DFT results

Compound, Space group, Theory, Remark, Result
Ta5WMn4, P4/mmm, r²SCAN, -, states at the Fermi level per eV per atom of its element (Ta 5d) 0.23; states at the Fermi level per eV per atom of its element (W 5d) 1.38; states at the Fermi level per eV per atom of its element (Mn 3d) 0.47
Ag2 Ca1 F8 In1, "P2/m, no. 10", r²SCAN, -, volume 13.3 Å³/atom
Al3 Co2 V1, "P4/mmm, no. 123", r²SCAN, "With all its spins parallel, the crystal lies 28 meV per spin above this order in r2SCAN, which is far less than in the model. So its spins don't follow the model, and none of these values can be relied on", Neel temperature 957 K; mean field temperature 1490 K; Curie Weiss temperature -1240 K; magnon bandwidth 593 meV; fastest magnon speed 170 km/s; slowest magnon speed 120 km/s
Co1 Fe1 Ni4, "P2₁/m, no. 11", r²SCAN, -, magnetic moment 1.26 μB/atom
Au4 Mg1 Sc2 Sr1, "R3̄m, no. 166", r²SCAN, -, shear modulus 25.7 GPa; Young's modulus 67.4 GPa; Poisson ratio 0.31; density 9.39 g/cm³; hydrostatic bulk modulus 56.2 GPa; universal anisotropy index 1.1
Cl3 F1 K2 Pt1, "Amm2, no. 38", r²SCAN+rVV10, -, formation energy -1.79 eV/atom
stannite-type Cu₂ZnGeSe₄, -, r²SCAN, -, bulk modulus 68 GPa
ordered TiGe₀.₅Si₁.₅, "Pmmn, no. 59", r²SCAN, -, plasma frequency 2.92 eV; rms Fermi velocity 4.60 ×10⁵ m/s; resistivity times mean free path 27.7 ×10⁻¹⁶ Ω m²; lowest plasma frequency 1.94 eV; highest plasma frequency 3.47 eV; resistivity times mean free path along best axis 20.5 ×10⁻¹⁶ Ω m²
Ba2CaOsN4, Pmmn, HSE, -, computed band gap 1.04 eV
Ba2 Ge1 S5, "Cm, no. 8", r²SCAN+rVV10, -, field gradient Vzz (Ba) 2.55 ×10²¹ V/m²; field gradient's asymmetry (Ba) 0.58; quadrupole coupling size (Ba) 14.5 MHz; highest NQR line (Ba) 7.67 MHz; field gradient Vzz (Ge) 7.47 ×10²¹ V/m²; field gradient's asymmetry (Ge) 0.39
Gd3 La1 O16 V4, "C222, no. 21", r²SCAN, -, hole mass (along b) 3.5 m_e; hole mass (along c) 4.1 m_e; hole mass (along a) 7.5 m_e
F8 Gd2 Ra1, "C2/m, no. 12", r²SCAN, -, volume 15.0 Å³/atom